crystal	space group	case	functional	result
Ni$_{3}$Co$_{3}$Cu$_{2}$	P4mm, tetragonal	-	LAK	electronic DOS in a window of about ±0.2 eV centered on the Fermi energy 0.626 states/eV per atom; near-E$_{F}$ spin polarization -58.89 %; maximum spin magnetic moment on a single atom 1.983 μB
MoHgCsS$_{4}$	F-43m, cubic	-	r²SCAN	electronic DOS in a window of about ±0.2 eV centered on the Fermi energy 0.571 states/eV per atom
Sn$_{4}$Ta$_{3}$Zr$_{3}$	Amm2, orthorhombic	cell parameters taken from Zr$_{3}$Ta$_{3}$Pb$_{4}$	PBE	electronic DOS in a window of about ±0.2 eV centered on the Fermi energy 0.503 states/eV per atom
NbP (niobium monophosphide)	P6$_{3}$/mmc, hexagonal	-	PBE	electronic DOS in a window of about ±0.2 eV centered on the Fermi energy 0.666 states/eV per atom; mean magnitude of the group velocity on the Fermi surface 3.539 10⁵ m/s